B2 nickel monoaluminide
functional: DFT (LDA)
electronic density of states near the Fermi level (within about 0.4 eV): 0.400 states/eV per atom

Ti<sub>2</sub>HfCN<sub>2</sub> (P3m1), neutral vacancy on the Ti sublattice (next to 3 C and 3 N), 24-atom supercell
functional: DFT-PBEsol
electronic density of states near the Fermi level (within about 0.4 eV): 0.251 states/eV per atom

ordered Sn<sub>0.75</sub>Si<sub>0.25</sub> (P-4m2)
functional: optB88-vdW
electronic density of states near the Fermi level (within about 0.4 eV): 0.092 states/eV per atom

rutile-type iridium dioxide, neutral vacancy on the O sublattice, 24-atom supercell
functional: DFT (r2SCAN)
electronic density of states near the Fermi level (within about 0.4 eV): 0.461 states/eV per atom

Al<sub>4</sub>B<sub>2</sub>O (Cm)
functional: DFT-PBEsol
electronic density of states near the Fermi level (within about 0.4 eV): 0.122 states/eV per atom
enthalpy of mixing ΔH<sub>mix</sub> from the R-3m end members B<sub>6</sub>O and Al<sub>6</sub>O: 219.2 meV/atom

MoTaS<sub>2</sub>Se<sub>2</sub> (P-6m2)
functional: rev-vdW-DF2
remark: doubtful
electronic density of states near the Fermi level (within about 0.4 eV): 0.401 states/eV per atom

Co3NiSi8 (Cmmm), neutral Si interstitial, 24-atom cell
functional: DFT-PBEsol
electronic density of states near the Fermi level (within about 0.4 eV): 0.245 states/eV per atom

Pt<sub>3</sub>Se<sub>4</sub>Te<sub>2</sub> (P-3m1)
functional: vdW-DF2
electronic density of states near the Fermi level (within about 0.4 eV): 0.307 states/eV per atom

Pd2Si (P-62m), Al substituting for Si (site 2 of 2), 16.7% Al
functional: DFT-PBEsol
electronic density of states near the Fermi level (within about 0.4 eV): 0.296 states/eV per atom

Co2NiSi6 (P-3m1), Fe substituting for Co, 25% Fe
functional: AM05
electronic density of states near the Fermi level (within about 0.4 eV): 0.326 states/eV per atom

La2BiO2 (I4/mmm), Pb substituting for Bi, 1 in 5
functional: DFT (r2SCAN)
electronic density of states near the Fermi level (within about 0.4 eV): 0.200 states/eV per atom

B1 carborundum, Al on the Si site, with 12.5% aluminum
functional: r2SCAN+D3(BJ)
electronic density of states near the Fermi level (within about 0.4 eV): 0.172 states/eV per atom

Si3C (R-3m), P substituting for C, 1 in 8
functional: GFN1-xTB (tight binding)
electronic density of states near the Fermi level (within about 0.4 eV): 0.174 states/eV per atom

MoSi<sub>4</sub>C<sub>5</sub> (R3m)
functional: DFT-PBEsol
electronic density of states near the Fermi level (within about 0.4 eV): 0.186 states/eV per atom

Au<sub>2</sub>Bi (Fd-3m)
functional: DFT (LDA)
electronic density of states near the Fermi level (within about 0.4 eV): 0.255 states/eV per atom

Pt<sub>4</sub>S<sub>3</sub>Se<sub>3</sub>Te<sub>2</sub> (Pm), neutral vacancy on the Se sublattice (site 2 of 3), 24-atom supercell
functional: r2SCAN+rVV10
electronic density of states near the Fermi level (within about 0.4 eV): 0.282 states/eV per atom

χ-WCo<sub>3</sub>
functional: DFT-PBE
remark: doubtful: the average over energy may be far from the value at the Fermi level itself, and can even change the other way
electronic density of states near the Fermi level (within about 0.4 eV): 0.842 states/eV per atom
spin polarisation of the electronic states near the Fermi level: -7.48 %

CoNiSi<sub>4</sub> (R-3m), Pt on the Co site, on 1 of 4 sublattice sites
functional: DFT-PBEsol
electronic density of states near the Fermi level (within about 0.4 eV): 0.208 states/eV per atom

C14 zirconium dialuminide, Si on the Al site (site 1 of 2), on 1 of 24 sublattice sites
functional: revTPSS
electronic density of states near the Fermi level (within about 0.4 eV): 0.369 states/eV per atom

CdSnSbBi (R3m), Al on the Cd site, with 14.3% aluminum
functional: DFT-PBEsol
electronic density of states near the Fermi level (within about 0.4 eV): 0.188 states/eV per atom

ZrSnSe<sub>4</sub> (Imma)
functional: DFT-PBEsol
electronic density of states near the Fermi level (within about 0.4 eV): 0.290 states/eV per atom

Mo<sub>2</sub>GaC MAX phase (P6<sub>3</sub>/mmc), W on the Mo site, with 25% tungsten
functional: DFT-PBEsol
electronic density of states near the Fermi level (within about 0.4 eV): 0.567 states/eV per atom

HfTa<sub>2</sub>NbC<sub>4</sub> (C2/m), neutral Nb on the Ta site, 32-atom supercell
functional: DFT-PBEsol
electronic density of states near the Fermi level (within about 0.4 eV): 0.303 states/eV per atom

Au<sub>3</sub>In (Fmmm)
functional: DFT (r2SCAN)
electronic density of states near the Fermi level (within about 0.4 eV): 0.266 states/eV per atom